DFT results

When IrCo3Ni2 (space group Amm2) is calculated with GGA-PBEsol, the calculated band gap is 0.00 eV.

We ran GLLB-SC on SrO2 (space group C2/c) (+1.5% shear strain between [010] and [001]) and found that its calculated band gap is 5.82 eV.

When LaIrPdSb<sub>2</sub> (space group P4/nmm, tetragonal) (-4.5% uniaxial strain along [001]) is calculated with HSE, the calculated band gap is 0.00 eV.

When orthorhombic barium metasilicate is calculated with SCAN0, the calculated band gap is 7.39 eV.

When Hf<sub>3</sub>ScBi<sub>2</sub> (space group P-4m2, tetragonal) is calculated with HSE, the calculated band gap is 0.00 eV.

When C<sub>10</sub>H<sub>14</sub>MgN<sub>4</sub>O<sub>8</sub> (space group P-1, triclinic) (at 1 GPa) is calculated with rVV10, the calculated band gap is 3.05 eV.

We ran LDA on Cd<sub>2</sub>Hg<sub>2</sub>SeTe<sub>3</sub> (space group Amm2, orthorhombic) and found that its calculated band gap is 0.00 eV.

We ran HSE on BAl6P2As5 (space group Imm2) and found that its calculated band gap is 1.45 eV.

We ran GGA-PBEsol on NiCuCl6 (space group R-3) and found that its calculated band gap is 0.00 eV.

We ran GGA-PBEsol on MgLa2N (space group P63/mmc) (on the lattice of MgSc2N) and found that its calculated band gap is 0.00 eV.

When VMn<sub>2</sub>Ge (space group P4/mmm, tetragonal) (+1.2% biaxial strain in the (100) plane) is calculated with OFR2 (remark: doubtful), the calculated band gap is 0.00 eV.

When WPt2Cd (space group P4/mmm) is calculated with HISS, the calculated band gap is 0.00 eV.

We ran r²SCAN on MnCr<sub>2</sub>B<sub>4</sub> (space group Immm, orthorhombic) and found that its calculated band gap is 0.00 eV.

When Y<sub>3</sub>RhZn<sub>2</sub> (space group P4/mmm, tetragonal) is calculated with PBEsol+SOC, the calculated band gap is 0.00 eV.

When C<sub>3</sub>H<sub>3</sub>N<sub>3</sub>S<sub>3</sub> (space group P-1, triclinic) (at 2 GPa) is calculated with r2SCAN+D3(BJ), the calculated band gap is 2.02 eV.

We ran LDA on Hf<sub>3</sub>SSe<sub>2</sub>Te<sub>3</sub> (space group P3m1, trigonal) (-1.6% biaxial strain in the (0001) plane) and found that its calculated band gap is 0.00 eV.